When the gas-phase reaction Al(dmap)I2 → Al(CH3)I2 + CH3N(CH3)CH2CHO (dmap: 1-dimethylamino-2-propoxide) is calculated with r2SCAN-D4//PBE0-D3(BJ) (remark: the same calculation in ωB97M-V missed its lab check on main-group barriers; the saddle lies below the separated products), the ΔH‡ at 298 K for one step is 265.8 kJ mol⁻¹. We ran CCSD(T)//PBE0-D3(BJ) on the gas-phase reaction BH3 + H2O → BH2(OH) + H2 (remark: not checked against measurements; the barrier from the reactants' complex may be much higher) and found that its ΔH^‡ at 298 K for one step, referenced to isolated reactants is 43.8 kJ mol⁻¹.